DFT results

V5Ga2Si (space group I4/mcm), Al on the Ga site, 25% Al; DFT-r2SCAN; density of states within about 0.4 eV of the Fermi level 0.560 states/eV per atom
MgCu2Zn4 (space group R-3m); DFT-r2SCAN; density of states within about 0.2 eV of the Fermi level 0.181 states/eV per atom
Zr5TiN6 (space group P-3m1), Sn on the Ti site, 1 in 4; DFT-HSE06; density of states within about 0.4 eV of the Fermi level 0.296 states/eV per atom
Ti2VPt (space group Ama2); MACE-MPA-0 (machine-learned potential); shear modulus (Hill average) 73.24 GPa; Young's modulus (Hill average) 191.9 GPa; highest zone-centre vibration of the computed cell 320.4 cm⁻¹; energy of mixing from Ti3Pt and V3Pt in the Pm-3n structure 4.819 meV/atom; Poisson's ratio (Hill average) 0.310; longitudinal speed of sound in a polycrystal 5.357 km/s
Fe2Ir (space group C2/m), (1 0 0) surface plane, 8.3 Å film; DFT-PBEsol; surface energy 3.00 J/m²
BaMgPdAl (space group R3m), Ga substituting for Al, 1 in 8; DFT-HSE06 (remark: doubtful: it includes the strain energy of another functional's geometry); substitution energy -0.22 eV
W2CoNi (space group C2/m), (0 1 0) surface plane, 6.9 Å film; DFT-PBEsol (remark: doubtful); mean distance to the nearest neighbour 2.457 Å; distance between the film's outermost nuclei 5.343 Å; shortest distance between two atoms 2.387 Å
FrPbBi (space group Imm2), (0 1 0) surface plane, 10.8 Å film; PET-MAD-S 1.6 (machine-learned potential); surface energy 0.20 J/m²